Simulation summary

We ran r2SCAN+rVV10 on C13H16O3Si (Cc) and found that its occupation n_1s per H atom is 0.7, its centroid of the occupied H 1s PDOS (E_VBM = 0) is -5.22 eV, its occupation n_3p per Si atom is 1.7, its centroid of the occupied Si 3p PDOS (E_VBM = 0) is -3.26 eV, its occupation n_2p per C atom is 2.9 and its centroid of the occupied C 2p PDOS (E_VBM = 0) is -4.66 eV.
We ran DFT (r2SCAN) on TiNiCu (I4mm) and found that its density of electronic states at εF is 0.43 per eV per atom.